First-principles data

## Al4CoRh2 (#123), neutral Al on the Co site, simulation box of 28 atoms
DFT-HSE06 results
density of states within about 0.4 eV of the Fermi level: 0.290 states/eV per atom
spin polarisation near the Fermi level: 9.91 %
net spin moment of the cell: 3.124 μB
largest spin moment on one atom: 1.462 μB